{"compound": "Ti-Ta-W compound TiTa₅W₂", "space_group": "I4/mmm", "method": "r2SCAN meta-GGA", "N_3d(EF) of Ti in states/(eV·Ti atom)": 1.74, "N_5d(EF) of Ta in states/(eV·Ta atom)": 0.91, "N_5d(EF) of W in states/(eV·W atom)": 0.87}
{"compound": "La-Pd-Al compound LaPdAl₃", "space_group": "Pnma", "method": "r2SCAN meta-GGA", "N_5d(EF) of La in states/(eV·La atom)": 0.72, "N_4f(EF) of La in states/(eV·La atom)": 0.066, "N_4d(EF) of Pd in states/(eV·Pd atom)": 0.15, "N_3p(EF) of Al in states/(eV·Al atom)": 0.25}
{"compound": "potassium mercury fluoride (KHg₂F₇)", "space_group": "Cmmm", "method": "r2SCAN meta-GGA", "N_5d(EF) of Hg in states/(eV·Hg atom)": 0.43, "N_2p(EF) of F in states/(eV·F atom)": 0.25}
{"compound": "Pd-In-Sn compound Pd₄InSn₁₂", "space_group": "Im-3", "method": "r2SCAN meta-GGA", "N_4d(EF) of Pd in states/(eV·Pd atom)": 0.077, "N_5s(EF) of In in states/(eV·In atom)": 0.059, "N_5p(EF) of In in states/(eV·In atom)": 0.085, "N_5s(EF) of Sn in states/(eV·Sn atom)": 0.043, "N_5p(EF) of Sn in states/(eV·Sn atom)": 0.43}
{"compound": "Zr-Ru-In compound Zr₆RuIn", "space_group": "R-3", "method": "r2SCAN meta-GGA", "N_4d(EF) of Zr in states/(eV·Zr atom)": 1.07, "N_4d(EF) of Ru in states/(eV·Ru atom)": 0.46, "N_5s(EF) of In in states/(eV·In atom)": 0.038, "N_5p(EF) of In in states/(eV·In atom)": 0.35}
{"compound": "Ba-Pt-Au compound Ba₄Pt₂Au", "space_group": "I-42d", "method": "r2SCAN meta-GGA", "N_5d(EF) of Ba in states/(eV·Ba atom)": 0.58, "N_5d(EF) of Pt in states/(eV·Pt atom)": 0.082, "N_5d(EF) of Au in states/(eV·Au atom)": 0.023}
{"compound": "IrPtGe4", "space_group": "I41/amd", "method": "r2SCAN meta-GGA", "N_5d(EF) of Ir in states/(eV·Ir atom)": 0.18, "N_5d(EF) of Pt in states/(eV·Pt atom)": 0.10, "N_4s(EF) of Ge in states/(eV·Ge atom)": 0.035, "N_4p(EF) of Ge in states/(eV·Ge atom)": 0.18}
{"compound": "P₂Pd₄SbSr", "space_group": "P4/mmm", "method": "r2SCAN meta-GGA", "N_4d(EF) of Sr in states/(eV·Sr atom)": 0.31, "N_4d(EF) of Pd in states/(eV·Pd atom)": 0.37, "N_5s(EF) of Sb in states/(eV·Sb atom)": 0.048, "N_5p(EF) of Sb in states/(eV·Sb atom)": 0.72, "N_3p(EF) of P in states/(eV·P atom)": 0.33}
{"compound": "La-Ag-Zn-Ga compound La₂AgZn₄Ga₃", "space_group": "P-4m2", "method": "r2SCAN meta-GGA", "N_5d(EF) of La in states/(eV·La atom)": 0.75, "N_4f(EF) of La in states/(eV·La atom)": 0.080, "N_4d(EF) of Ag in states/(eV·Ag atom)": 0.055, "N_3d(EF) of Zn in states/(eV·Zn atom)": 0.012, "N_4s(EF) of Ga in states/(eV·Ga atom)": 0.024, "N_4p(EF) of Ga in states/(eV·Ga atom)": 0.34}
{"compound": "Pd-Pt-Cu compound Pd₂Pt₅Cu", "space_group": "I4/mmm", "method": "r2SCAN meta-GGA", "N_4d(EF) of Pd in states/(eV·Pd atom)": 1.09, "N_5d(EF) of Pt in states/(eV·Pt atom)": 1.04, "N_3d(EF) of Cu in states/(eV·Cu atom)": 0.33}
{"compound": "AuGe", "space_group": "Fddd", "method": "r2SCAN meta-GGA", "N_5d(EF) of Au in states/(eV·Au atom)": 0.12, "N_4s(EF) of Ge in states/(eV·Ge atom)": 0.070, "N_4p(EF) of Ge in states/(eV·Ge atom)": 0.55}
{"compound": "V-Pt compound V₂Pt", "space_group": "Fmmm", "method": "r2SCAN meta-GGA", "N_3d(EF) of V in states/(eV·V atom)": 1.25, "N_5d(EF) of Pt in states/(eV·Pt atom)": 0.26}
{"compound": "lanthanum palladium bismuth antimonide (LaPd₂BiSb)", "space_group": "P4/nmm", "method": "r2SCAN meta-GGA", "N_5d(EF) of La in states/(eV·La atom)": 0.61, "N_4f(EF) of La in states/(eV·La atom)": 0.12, "N_4d(EF) of Pd in states/(eV·Pd atom)": 0.30, "N_6s(EF) of Bi in states/(eV·Bi atom)": 0.066, "N_6p(EF) of Bi in states/(eV·Bi atom)": 0.42, "N_5s(EF) of Sb in states/(eV·Sb atom)": 0.023}
{"compound": "ZrNi2Rh", "space_group": "P4/mmm", "method": "r2SCAN meta-GGA", "N_4d(EF) of Zr in states/(eV·Zr atom)": 0.16, "N_3d(EF) of Ni in states/(eV·Ni atom)": 0.84, "N_4d(EF) of Rh in states/(eV·Rh atom)": 0.51}
{"compound": "Y-Mg-Pt compound YMgPt₂", "space_group": "P4/mmm", "method": "r2SCAN meta-GGA", "N_4d(EF) of Y in states/(eV·Y atom)": 0.50, "N_5d(EF) of Pt in states/(eV·Pt atom)": 0.18}
{"compound": "Ba-Pt compound Ba₃Pt₂", "space_group": "R-3c", "method": "r2SCAN meta-GGA", "N_5d(EF) of Ba in states/(eV·Ba atom)": 0.50, "N_5d(EF) of Pt in states/(eV·Pt atom)": 0.056}